formula	system	method	remark	shortest Cl–Ti distance between the molecule and the surface (Cl in the molecule, Ti in the surface) [Å]	nearest-neighbour distance from the molecule's Mo to inhibitor S [Å]	Mo height of the precursor above the pristine layer's top heavy atom [Å]	net Bader charge of the adsorbed molecule [e]
clean TiN (100) facet	MoCl5 adsorbed on a full inhibitor layer of 1,2-ethanedithiol (bound by ethanedithiol → C2H5S2* + ½ H2; 3.4 per nm²), less one molecule per cell,, supercell area of 1.78 nm²	r2SCAN+rVV10	the reference layer relaxed to a lower form	2.47	2.51	0.3	-1.38